First-principles data

We ran DFT-PBE on a neutral Cu vacancy (site 4 of 4) in InCu7O4 (P2/m) (24-atom cell, from the pure elements) and found that its ΔE_f is 0.1 eV.
We ran DFT-r2SCAN on neutral Hfᵢ in monoclinic hafnium zirconium titanium silicide HfZrTi₂Si₈ (Cm) (24 atoms per supercell) (remark: doubtful: a label or description may not fit the structure that was computed) and found that its average DOS within approximately ±0.4 eV of the Fermi level is 0.412 states/eV per atom.